Simulation summary

At the r²SCAN+rVV10 level, one NH3 molecule in hydrogenated amorphous carbon (a-C:H) with 36% H (modelled as C96H54) (at one cell's bottleneck, in a ring of 27 C atoms, centred 1.45 Å from the nearest atom of the undisturbed glass, closest contact H to H 1.68 Å) (remark: not checked against measurements; the glass is a bond-switching model; for the intact gas, which may also react with the glass) shows an activation energy for permeation, from the gas phase to the top of the easiest path through the glass of 1.53 eV, a migration energy Em (deepest site to the peak of the lowest-barrier path across the glass) of 1.64 eV and a ΔE_ZPE for the barrier to permeation of 0.12 eV. According to rev-vdW-DF2 on r²SCAN+rVV10 geometries, one HF molecule in borophosphosilicate glass with three B and two P to 14 Si (modelled as Si28B6P4O75) (at one cell's bottleneck, in a ring of 9 Si, 2 B, 2 P and 13 O atoms, centred 2.33 Å from the nearest atom of the undisturbed glass, closest contact H to O 1.65 Å) (remark: not checked against measurements; the glass is a bond-switching model; for the intact gas, which may also react with the glass) has an activation energy for permeation, from the gas phase to the top of the easiest path through the glass of -0.05 eV and a migration energy Em (deepest site to the peak of the lowest-barrier path across the glass) of 0.73 eV.